compound, theory, remark, "ΔH‡ (298 K), one step [kJ/mol]"
gas-phase reaction Ca(OiPr)2 → CaH(OiPr) + Me2CO, r2SCAN-D4//ωB97M-V, not checked against measurements; the saddle lies below the separated products, 117.7
gas-phase reaction BMe2(OtBu) → BMe2(OH) + Me2C=CH2, ωB97M(2)//PBE0-D3(BJ), not checked against measurements, 232.5